Computed values

DFT (PBE) predicts that orthorhombic Ge$_{2}$BiSb$_{3}$Se$_{8}$ (C222, #21) has a volume per atom of 27.0 Å^3/atom. DFT (r2SCAN) predicts that trigonal Mg$_{8}$S$_{5}$Se$_{3}$ (P3m1, #156) has a lowest q = 0 optical phonon frequency ν$_{opt}$ (minus sign if imaginary) of 29.30 cm-1, a one-third of the trace of the high-frequency dielectric tensor of 3.953, a static refractive index n(0) averaged over directions of 1.988 and an optical anisotropy Δn (n$_{e}$ − n$_{o}$) of 0.003. DFT (PBEsol) predicts that monoclinic Hf$_{4}$ZrO$_{10}$ (C2/m, #12) has a volume per atom of 10.6 Å^3/atom. DFT (PBE) gives tetragonal Mn$_{3}$CoPdNi (P4mm, #99) a calculated band gap of 0.00 eV.